First-principles data

formula & space group & system & theory & remark & result \\
\hline
cubic nitrogen(IV) oxide & Im-3, #204 & - & DFT-LDA & - & hole mass (harmonic mean over directions) 1.770 m_e \\
AgAlSTe & P1, #1 & ordered P1 structure with 58% unlike-atom pairs & DFT (PBEsol) & - & hole mass (harmonic mean over directions) 0.445 m_e; energy relative to the I212121 order 1.001 meV/atom \\
Ba3SrPb2O6 & P-3m1 & - & DFT (PBEsol) & - & hole mass (harmonic mean over directions) 7.277 m_e \\
magnesium scandium sulfide & R-3m, #166 & same cell size and shape as MgAl2S4 & r²SCAN+rVV10 & - & hole mass (harmonic mean over directions) 1.012 m_e \\
Nb2MoO8 & Cmm2, #35 & - & DFT (PBEsol) & - & hole mass (harmonic mean over directions) 2.282 m_e \\
LiCdSeH & R-3m & on the lattice of LiZnSeH & TASK & - & hole mass (harmonic mean over directions) 0.702 m_e \\
CdZn6Se7 & R3m, #160 & (0001) biaxial strain, ε = +0.75% & DFT (PBEsol) & - & hole mass (harmonic mean over directions) 0.329 m_e; energy relative to the unstrained cell 0.961 meV/atom; mean in-plane stress, positive in tension 0.880 GPa \\
Ba2TiSnO6 & P4/mmm, #123 & strained +1.8% in shear between [001] and [110] & WC & doubtful & hole mass (harmonic mean over directions) 1.081 m_e \\
zinc metatitanate & I4/mcm, #140 & - & GLLB-SC & doubtful & hole mass (harmonic mean over directions) 1.431 m_e \\
Mo2S2SeTe & P3m1 & -2% biaxial strain in the (0001) plane & DFT-LDA & - & hole mass (harmonic mean over directions) 1.356 m_e \\
InAl7As7P & Cm, #8 & (100) plane strained biaxially by +3%, remaining dimensions unchanged & r2SCAN meta-GGA & - & hole mass (harmonic mean over directions) 0.261 m_e; energy relative to the unstrained cell 22.77 meV/atom; mean in-plane stress, positive in tension 4.932 GPa \\
Au2GeSe3 & Cc & - & DFT (PBEsol) & - & hole mass (harmonic mean over directions) 0.626 m_e \\
post-perovskite MgGeO3 & Cmcm & at 8 GPa & r2SCAN meta-GGA & - & hole mass (harmonic mean over directions) 1.671 m_e \\
Zn3Bi2S2Cl8 & C2/m & - & r²SCAN+D3(BJ) & - & hole mass (harmonic mean over directions) 1.542 m_e \\
Bi3GaS3Te3 & Pm, #6 & same cell size and shape as Bi3SbS3Te3 & r²SCAN+rVV10 & - & hole mass (harmonic mean over directions) 0.500 m_e \\
scheelite-type yttrium vanadate & I41/a, #88 & -4.5% strain applied along the [001] axis & DFT (PBEsol) & doubtful & hole mass (harmonic mean over directions) 2.079 m_e \\
elemental nitrogen & P-1, #2 & P = 1 GPa & rev-vdW-DF2 & - & hole mass (harmonic mean over directions) 4.260 m_e \\
Sr2TaNbO7 & Amm2, #38 & - & r2SCAN meta-GGA & doubtful & hole mass (harmonic mean over directions) 2.808 m_e \\
β-tellurium(IV) oxide & Pbca, #61 & - & r²SCAN+D3(BJ) & - & hole mass (harmonic mean over directions) 0.901 m_e \\
CuAl2AsSe2 & I-4m2 & on the lattice of CuAl2PSe2 & DFT (PBEsol) & - & hole mass (harmonic mean over directions) 0.331 m_e \\
Ta4Fe2NiPtSn4 & I-4, #82 & - & DFT-LDA & - & hole mass (harmonic mean over directions) 1.154 m_e \\
GaAl2P3 & Cc, #9 & [100] axis strained by +2%, remaining dimensions unchanged & r2SCAN meta-GGA & - & hole mass (harmonic mean over directions) 0.324 m_e; energy relative to the unstrained cell 4.211 meV/atom; uniaxial stress, positive in tension 3.325 GPa \\
HfGe2Si3N8 & Pm, #6 & - & r2SCAN meta-GGA & doubtful & hole mass (harmonic mean over directions) 1.423 m_e \\
RbCaSbI6 & P312, #149 & - & DFT (PBEsol) & doubtful & hole mass (harmonic mean over directions) 5.069 m_e \\
Cd2Sc3AlO8 & R-3m, #166 & - & DFT (PBEsol) & - & hole mass (harmonic mean over directions) 0.866 m_e \\
Hg2Zn3Se4Te & Imm2, #44 & - & AK13 & doubtful & hole mass (harmonic mean over directions) 0.332 m_e \\
LiCdInSe3 & Cm, #8 & (010) biaxial strain, ε = +2% & TASK & doubtful & hole mass (harmonic mean over directions) 0.627 m_e \\
C12H8O4S4 & C2221, #20 & (001) plane strained biaxially by +2.4%, remaining dimensions unchanged & rVV10 & doubtful & hole mass (harmonic mean over directions) 9.108 m_e \\
C8H6N2O2S4 & P-1, #2 & P = 3 GPa & r²SCAN+rVV10 & - & hole mass (harmonic mean over directions) 0.490 m_e \\
ordered GaTe0.25Se0.75 & P63mc, #186 & +1% strain applied along the [1-100] axis & DFT-LDA & - & hole mass (harmonic mean over directions) 0.104 m_e; energy relative to the unstrained cell 0.652 meV/atom; uniaxial stress, positive in tension 0.831 GPa \\
In3Y4BN8 & P3m1, #156 & P = 5 GPa & r2SCAN meta-GGA & - & hole mass (harmonic mean over directions) 4.348 m_e \\
AgZnGaS3 & Cm, #8 & - & HLE17 & doubtful & hole mass (harmonic mean over directions) 1.333 m_e \\